Simulation summary

DFT (LDA) gives C$_{2}$HfSi (space group No. 156) a calculated maximum gap around the Fermi energy of 0.710 eV and a calculated gap between the highest occupied and lowest unoccupied levels of 0.710 eV.

PET-MAD-S 1.6+D3(BJ) (machine-learned potential) predicts that Ga2Te2ClI (space group P2/m) has a compression modulus of 19 GPa.